DFT results

ωB97M-V/SMD//B3LYP-D4 gives the aqueous cleavage of the Sn-O bond of Sn(OH)3-OGa(OH)2(H2O) (a cluster model of an oxide of In, Ga, Zn or Sn, such as IGZO or ITO) by oxalic acid (3 further explicit waters, etchant at 1 mol/L, a path on which the metal first binds the new group) (remark: this method missed its lab check; no saddle was found, so a constrained structure stands in for it; includes the metal's uptake of water; the metal may hold too few waters; forms with a further bridge, which can be much lower, were left out) an electronic energy of the third transition state relative to the separated reactants (Sn-O breaks) of -171.4 kJ/mol.